DFT results

Task: estimate the TM result for a neutral vacancy on the Y sublattice (next to 1 Bi and 5 Te) in tetragonal Y4BiTe3 in I4/mmm (40-atom supercell, referenced to the pure elements) (remark: doubtful: it includes the strain energy of another functional's geometry).
Answer: defect formation energy 0.74 eV